Relaxed structures from a DFT study of these cases:
- an O vacancy with added 2 H near the interface of SiO2 on Si(001) (model 3)
- an O vacancy near the interface of SiO2 on Si(001) (model 3)

They can include metastable forms and reference structures, such as a clean host or a free molecule. Learned potentials proposed many of the starting structures, and made any amorphous part.

A periodic cell (H8O68Si133, charge +2), relaxed in HSE06:
209
Lattice="10.8886 0 0 0 10.8886 0 0.5359 0.1607 30.0152" pbc="T T T"
O 2.812 8.176 0.164
O 8.303 2.702 0.269
Si 1.658 7.092 0.631
Si 3.931 9.293 0.645
Si 1.285 1.244 0.724
Si 4.377 4.087 0.664
Si 7.243 1.55 0.787
Si 7.447 7.361 0.812
Si 9.135 9.074 0.787
Si 9.422 3.756 0.869
Si 2.81 5.404 1.872
Si 2.832 0.017 1.984
Si 8.319 5.505 2
Si 0.091 8.195 1.993
Si 5.57 8.198 1.967
Si 5.664 2.752 2.068
Si 8.292 10.836 2.11
Si 0.044 2.59 2.181
Si 4.217 1.378 3.341
Si 1.474 4.077 3.327
Si 4.21 6.758 3.277
Si 6.966 4.157 3.408
Si 9.71 6.785 3.393
Si 1.45 9.564 3.359
Si 6.829 9.566 3.418
Si 9.619 1.26 3.528
Si 2.845 8.154 4.641
Si 2.848 2.741 4.693
Si 0.158 5.431 4.741
Si 5.548 5.469 4.726
Si 8.273 8.172 4.688
Si 5.525 0.044 4.772
Si 8.283 2.739 4.758
Si 0.138 10.849 4.819
Si 1.489 1.388 6.085
Si 6.905 1.402 6.108
Si 4.196 4.102 6.073
Si 9.666 4.085 6.091
Si 1.51 6.821 6.064
Si 6.92 6.833 6.07
Si 4.164 9.524 6.059
Si 9.619 9.503 6.106
Si 5.552 2.763 7.444
Si 2.855 5.472 7.438
Si 8.287 5.46 7.409
Si 5.555 8.197 7.421
Si 11.01 8.158 7.423
Si 2.827 10.899 7.422
Si 8.279 10.914 7.44
Si 11.015 2.735 7.45
Si 4.181 1.39 8.76
Si 9.638 1.387 8.809
Si 1.489 4.105 8.787
Si 6.93 4.122 8.787
Si 4.213 6.84 8.803
Si 9.65 6.806 8.77
Si 1.459 9.547 8.778
Si 6.9 9.568 8.787
Si 5.527 0.06 10.12
Si 2.851 2.748 10.137
Si 11.012 5.459 10.127
Si 2.838 8.217 10.14
Si 8.281 8.182 10.092
Si 11.011 10.913 10.146
Si 8.273 2.764 10.159
Si 5.584 5.479 10.152
Si 1.506 1.383 11.497
Si 6.844 1.434 11.49
Si 4.22 4.108 11.496
Si 9.664 4.121 11.505
Si 1.49 6.817 11.468
Si 6.944 6.856 11.496
Si 9.618 9.542 11.45
Si 4.171 9.623 11.5
Si 8.187 10.893 12.736
Si 11.044 2.747 12.824
Si 2.884 5.485 12.829
Si 10.996 8.176 12.778
Si 5.561 8.259 12.784
Si 2.845 0.079 12.935
Si 5.511 2.773 12.941
Si 8.311 5.497 12.86
Si 9.577 1.341 14.006
Si 4.232 6.922 14.143
Si 1.441 9.507 14.149
Si 1.565 4.085 14.184
Si 6.924 4.18 14.226
Si 9.675 6.875 14.207
Si 6.859 9.611 14.191
Si 4.167 1.439 14.408
Si 8.297 2.704 15.43
Si 10.861 10.835 15.366
Si 11.136 5.52 15.473
Si 5.694 5.724 15.53
Si 2.837 8.219 15.522
Si 8.309 8.308 15.486
Si 5.575 10.934 15.695
Si 2.996 3.022 15.777
O 0.937 1.058 16.099
Si 10.055 3.772 16.517
Si 7.251 1.22 16.925
Si 4.196 4.661 16.883
Si 1.801 6.619 16.878
Si 7.004 7.076 16.945
Si 9.384 9.834 16.865
Si 4.141 9.522 16.951
Si 0.732 2.136 17.277
O 2.235 2.734 17.275
O 8.341 0.095 17.422
O 3.014 5.67 17.438
H 9.371 4.515 17.759
H 3.275 10.385 17.81
O 6.79 2.112 18.236
O 4.996 4.07 18.191
O 1.032 7.233 18.184
O 9.967 9.048 18.189
Si 8.348 5.708 18.295
Si 5.604 8.407 18.423
O 11.091 1.337 18.569
Si 6.286 3.478 18.927
Si 10.61 7.77 18.931
O 9.511 6.546 19.034
O 7.478 4.595 19.083
O 6.136 9.766 19.218
O 5.169 7.396 19.658
Si 10.923 1.322 20.171
O 11.03 8.202 20.432
O 5.892 3.183 20.477
O 4.726 0.788 20.63
O 9.354 1.312 20.597
O 0.725 2.679 20.66
Si 5.748 10.416 20.656
O 0.69 10.84 20.763
O 3.301 2.923 21.065
Si 4.747 2.287 21.228
Si 4.851 7.658 21.232
O 7.065 0.132 21.332
O 1.731 5.011 21.352
Si 10.913 9.501 21.396
O 8.3 6.267 21.525
O 3.329 7.215 21.521
O 5.067 9.234 21.534
Si 1.835 3.393 21.575
O 9.33 9.779 21.613
Si 8.61 0.334 21.658
H 9.239 6.398 21.665
H 6.893 4.162 21.843
O 5.871 6.839 22.216
Si 2.468 6.092 22.303
O 5.252 2.383 22.778
O 6.917 4.47 22.778
Si 7.272 6.272 22.768
O 0.683 9.173 22.824
O 8.731 0.986 23.118
O 1.498 2.91 23.068
O 3.54 5.218 23.145
O 1.41 6.741 23.324
Si 6.099 3.294 23.785
H 1.884 3.317 23.85
Si 0.554 7.98 23.911
O 9.888 7.497 24.003
Si 8.111 1.113 24.595
O 7.159 2.442 24.595
Si 3.869 5.07 24.71
Si 8.511 7.046 24.725
O 5.255 4.225 24.751
O 7.228 10.684 24.934
O 2.652 4.208 25.323
O 4.088 6.518 25.339
O 1.077 8.448 25.345
O 9.328 1.373 25.6
O 8.737 5.685 25.56
O 7.942 8.26 25.633
H 2.625 10.424 25.643
O 5.437 8.764 25.768
Si 6.885 9.472 25.968
O 0.729 2.665 26.225
Si 1.993 9.323 26.379
Si 4.507 7.617 26.459
Si 10.146 2.183 26.736
Si 2.011 3.538 26.665
O 3.154 8.333 26.97
O 9.311 3.536 27.072
Si 8.962 5.117 27.079
O 3.146 2.599 27.308
O 6.936 10.137 27.439
O 5.31 4.118 27.451
O 1.051 9.918 27.541
O 1.638 4.749 27.644
O 5.34 6.796 27.581
O 10.187 5.972 27.716
O 5.376 1.41 27.761
O 10.349 1.141 27.947
O 7.581 5.373 27.854
Si 4.575 2.787 28.042
Si 5.999 5.42 28.152
Si 6.156 0.195 28.519
Si 0.581 5.501 28.608
Si 11.019 10.704 28.618
O 9.912 9.686 29.215
O 1.371 6.709 29.317
O 5.105 10.149 29.312
H 7.701 7.289 29.392
O 7.217 0.901 29.494
O 4.385 3.098 29.614
H 2.33 2.33 29.724
O 10.898 4.43 29.651
O 5.749 5.328 29.745
O 0.984 0.262 29.904

A periodic cell (H8O68Si133), relaxed in HSE06:
209
Lattice="10.8886 0 0 0 10.8886 0 0.5359 0.1607 30.0152" pbc="T T T"
O 2.844 8.185 0.22
O 8.377 2.716 0.298
Si 4.383 4.154 0.712
Si 1.7 7.098 0.697
Si 3.949 9.316 0.7
Si 1.305 1.251 0.781
Si 7.265 1.609 0.812
Si 7.49 7.37 0.797
Si 9.173 9.108 0.757
Si 9.524 3.724 0.928
Si 2.839 0.012 2.043
Si 2.831 5.424 1.954
Si 8.38 5.511 1.984
Si 0.106 8.218 2.008
Si 5.61 8.195 1.976
Si 5.689 2.8 2.094
Si 8.303 10.847 2.103
Si 0.075 2.55 2.284
Si 4.251 6.771 3.32
Si 4.246 1.393 3.358
Si 1.501 4.069 3.384
Si 7.017 4.176 3.423
Si 9.735 6.792 3.406
Si 1.464 9.556 3.405
Si 6.86 9.564 3.428
Si 9.621 1.223 3.58
Si 2.878 2.731 4.732
Si 2.867 8.147 4.677
Si 8.293 8.165 4.707
Si 5.547 0.039 4.78
Si 8.298 2.731 4.784
Si 0.171 5.428 4.768
Si 5.588 5.468 4.754
Si 0.148 10.823 4.867
Si 1.511 1.371 6.112
Si 6.92 1.388 6.128
Si 4.231 4.092 6.097
Si 9.686 4.071 6.116
Si 1.531 6.804 6.09
Si 6.945 6.828 6.102
Si 4.186 9.522 6.08
Si 9.634 9.475 6.143
Si 8.303 5.438 7.436
Si 5.566 8.186 7.444
Si 0.145 2.712 7.473
Si 5.569 2.74 7.468
Si 2.873 5.449 7.458
Si 0.136 8.127 7.452
Si 2.844 10.88 7.451
Si 8.289 10.891 7.461
Si 4.199 1.37 8.787
Si 9.654 1.356 8.826
Si 1.51 4.076 8.807
Si 6.947 4.091 8.808
Si 4.224 6.819 8.82
Si 9.668 6.774 8.799
Si 1.473 9.518 8.797
Si 6.911 9.548 8.811
Si 11.023 5.414 10.148
Si 8.285 8.146 10.109
Si 5.544 10.927 10.148
Si 2.868 2.72 10.162
Si 8.287 2.726 10.177
Si 5.594 5.449 10.159
Si 2.836 8.178 10.16
Si 11.015 10.87 10.163
Si 1.508 1.347 11.499
Si 6.873 1.398 11.525
Si 4.241 4.085 11.514
Si 9.669 4.08 11.525
Si 1.492 6.768 11.494
Si 6.955 6.807 11.509
Si 9.62 9.493 11.471
Si 4.178 9.584 11.498
Si 11.043 2.699 12.832
Si 10.952 8.084 12.8
Si 5.562 8.211 12.774
Si 8.211 10.843 12.777
Si 2.894 5.444 12.854
Si 8.31 5.443 12.887
Si 2.838 10.916 12.919
Si 5.554 2.768 12.956
Si 9.587 1.314 14.045
Si 1.419 9.432 14.098
Si 1.545 4.049 14.18
Si 4.253 6.888 14.157
Si 6.869 9.521 14.193
Si 4.188 1.403 14.338
Si 6.953 4.154 14.307
Si 9.648 6.787 14.282
Si 10.865 10.741 15.351
Si 8.358 2.675 15.499
Si 11.09 5.391 15.53
Si 2.804 8.173 15.485
Si 5.726 5.751 15.586
Si 8.231 8.187 15.567
Si 5.567 10.886 15.613
Si 3.021 2.964 15.702
O 1.045 0.834 16.11
Si 10.109 3.645 16.715
Si 4.185 4.618 16.804
Si 1.772 6.555 16.838
Si 3.998 9.631 16.847
Si 9.369 9.737 16.836
Si 7.24 1.126 16.863
Si 0.805 2.009 17.194
O 2.321 2.596 17.191
Si 6.863 7.135 17.151
O 2.989 5.598 17.369
O 8.324 10.89 17.37
H 3.092 10.573 17.557
O 4.971 3.971 18.07
H 9.762 4.029 18.094
O 1.043 7.192 18.144
O 6.676 1.935 18.159
O 9.961 8.969 18.154
Si 5.365 8.544 18.352
O 11.15 1.301 18.537
O 7.549 4.386 18.66
Si 6.284 3.373 18.779
O 9.518 6.41 18.834
Si 7.944 5.957 18.914
Si 10.573 7.649 18.873
O 5.991 9.816 19.203
O 4.741 7.539 19.496
Si 10.905 1.254 20.125
O 5.866 3.156 20.311
O 10.978 8.094 20.373
O 9.325 1.208 20.525
O 7.546 6.208 20.46
O 0.666 10.745 20.641
O 4.681 0.827 20.683
O 0.694 2.578 20.72
Si 5.645 10.422 20.672
O 3.283 3.001 20.97
Si 4.551 7.696 21.103
Si 4.744 2.372 21.166
Si 10.896 9.418 21.297
O 7.026 10.901 21.338
O 1.592 4.952 21.467
O 3.041 7.254 21.467
O 4.876 9.243 21.484
Si 8.583 0.245 21.61
Si 1.82 3.335 21.583
O 9.325 9.7 21.569
Si 7.027 6.107 21.989
O 5.545 6.758 21.955
Si 2.338 6.091 22.341
O 6.951 4.598 22.593
O 5.239 2.534 22.7
O 0.774 9.178 22.685
H 7.92 6.892 22.841
O 8.747 0.897 23.071
O 1.631 2.773 23.081
O 3.485 5.295 23.155
O 1.354 6.754 23.432
Si 6.205 3.521 23.548
H 2.046 3.217 23.824
Si 0.722 8.156 23.92
O 10.08 7.879 24.349
O 7.245 2.604 24.371
Si 8.086 1.233 24.494
O 5.332 4.318 24.654
Si 3.943 5.126 24.682
O 7.144 10.879 24.964
O 1.51 8.787 25.168
O 2.756 4.236 25.352
O 4.118 6.567 25.371
O 9.299 1.474 25.534
O 5.538 8.812 25.741
Si 9.38 7.643 25.785
O 8.974 6.057 25.894
O 8.091 8.595 25.908
H 2.932 10.716 25.948
Si 6.899 9.661 26.007
O 0.731 2.715 26.13
Si 4.599 7.681 26.439
Si 2.227 9.52 26.419
Si 1.97 3.624 26.62
Si 10.155 2.237 26.657
H 10.309 7.997 26.853
O 3.299 8.447 27.027
O 9.371 3.601 27.073
Si 8.969 5.159 27.244
O 2.995 2.694 27.448
O 5.141 4.222 27.478
O 1.472 4.859 27.525
O 1.136 9.97 27.534
O 6.836 10.315 27.483
O 5.413 6.879 27.596
O 5.254 1.516 27.833
O 10.382 1.17 27.861
O 7.506 5.241 27.89
Si 4.455 2.887 28.099
Si 5.946 5.462 28.164
O 10.033 5.902 28.228
Si 6.077 0.328 28.572
Si 11.07 10.765 28.572
Si 0.606 5.452 28.747
O 9.972 9.737 29.196
O 1.454 6.656 29.396
H 7.708 7.291 29.388
O 5.078 10.254 29.401
O 7.166 1.032 29.522
O 4.35 3.179 29.685
O 11.177 4.285 29.809
O 5.706 5.404 29.769
O 0.999 0.345 29.878
H 2.393 2.383 29.863
